DFT results

dissociative electron capture by gaseous Mg(SH)₂ to form the Mg(SH)⁻ anion and neutral SH by ωB97M-V//ωB97X-D3(BJ) (remark: not checked against measurements) -> thermochemical threshold energy at 0 K 2.15 eV
gas-phase reaction e + IrCl(CO)₂ → CO⁺ + IrCl(CO) + 2e by ωB97M-V//ωB97X-D3(BJ) (remark: not checked against measurements; includes a large, rough spin-orbit shift) -> thermochemical threshold energy at 0 K 16.46 eV
the gas-phase dissociative ionization e⁻ + TeO2F → TeOF⁺ + O + 2 e⁻ by PBE0-D3(BJ)//ωB97X-D3(BJ) (remark: not checked against measurements) -> thermochemical threshold energy at 0 K 11.99 eV
gas-phase dissociative ionization e⁻ + GeMe3(SiCl3) → GeMe2(SiCl3)⁺ + CH3 + 2 e⁻ by ωB97M-V//ωB97X-D3(BJ) (remark: not checked against measurements) -> thermochemical threshold energy at 0 K 10.17 eV
electron-induced dipolar dissociation of gaseous GaH₂(NH₂) into GaH₂⁺ and NH₂⁻ by r2SCAN-D4//ωB97X-D3(BJ) (remark: not checked against measurements) -> thermochemical threshold energy at 0 K 10.43 eV
electron-induced dipolar dissociation of gaseous SeO₂(OH)₂ into SeO₂(OH)⁺ and OH⁻ by PBE0-D3(BJ)//ωB97X-D3(BJ) (remark: not checked against measurements) -> thermochemical threshold energy at 0 K 11.54 eV
gas-phase dissociative ionization e⁻ + nPrSH → CH3CH2CHSH + H⁺ + 2 e⁻, parent molecule: 1-propanethiol by r2SCAN-D4//ωB97X-D3(BJ) (remark: not checked against measurements) -> thermochemical threshold energy at 0 K 17.33 eV
ionizing electron–InH₂(OH) collision in the gas phase that yields the InH₂ cation, a neutral OH fragment and 2 free electrons by PBE0-D3(BJ)//ωB97X-D3(BJ) (remark: not checked against measurements) -> thermochemical threshold energy at 0 K 10.49 eV
gas-phase dissociative ionization e⁻ + ZrCpF → ZrCp⁺ + F + 2 e⁻ by r2SCAN-D4//ωB97X-D3(BJ) (remark: not checked against measurements) -> thermochemical threshold energy at 0 K 12.36 eV
gas-phase ion-pair formation e⁻ + SiCl3(dmp) → SiCl3⁻ + dmp⁺ (rearranged) + e⁻, dmp: 3-dimethylaminopropyl by PBE0-D3(BJ)//ωB97X-D3(BJ) (remark: not checked against measurements) -> thermochemical threshold energy at 0 K 6.02 eV
electron-impact ion-pair formation from gas-phase ZrCl₂(NH₂)₂ giving ZrCl(NH₂)₂⁺ and Cl⁻ by B2GP-PLYP-D3(BJ)//ωB97X-D3(BJ) (remark: not checked against measurements) -> thermochemical threshold energy at 0 K 8.04 eV
the gas-phase dissociative electron attachment e⁻ + TiClBr2 → TiClBr + Br⁻ by PBE0-D3(BJ)//ωB97X-D3(BJ) (remark: not checked against measurements) -> thermochemical threshold energy at 0 K 0.52 eV
the gas-phase dissociative electron attachment e⁻ + AcOnBu → CH3CH2CH2CH2O⁻ + CH3CO, parent molecule: butyl acetate by ωB97M-V//ωB97X-D3(BJ) (remark: not checked against measurements) -> thermochemical threshold energy at 0 K 2.54 eV
gas-phase dissociative ionization e⁻ + GeMe2F → GeMe2 + F⁺ + 2 e⁻ by PBE0-D3(BJ)//ωB97X-D3(BJ) (remark: not checked against measurements; a structure keeps a stray imaginary mode) -> thermochemical threshold energy at 0 K 21.78 eV
gas-phase ion-pair formation e⁻ + InF3(py) → InF3⁻ + pyridine⁺ + e⁻, py: pyridine by r2SCAN-D4//ωB97X-D3(BJ) (remark: not checked against measurements) -> thermochemical threshold energy at 0 K 7.86 eV
dissociative electron ionisation of isolated MoH₂F to MoH₂⁺ + F + 2e⁻ (cation rearranged) by B2GP-PLYP-D3(BJ)//ωB97X-D3(BJ) (remark: not checked against measurements) -> thermochemical threshold energy at 0 K 12.16 eV